First-principles data

Crystal & Space group & Functional & Result & expt. \\
\hline
ordered Sc$_{0.5}$In$_{0.5}$N & #156 & DFT-PBEsol & elastic constant C33 157.6 GPa; elastic constant C44 48.31 GPa; Poisson's ratio (Hill average) 0.349; longitudinal speed of sound in a polycrystal 6.181 km/s; transverse speed of sound in a polycrystal 2.980 km/s; elastic Debye temperature 406.3 K & - \\
NdMn2Si2 & I4/mmm & DFT-PBEsol & net magnetic moment 1.31 μB per atom & saturation moment per atom 1.03 μB (ThCr2Si2 type, powder, 4.2 K, at 20 kOe, Faraday method) \\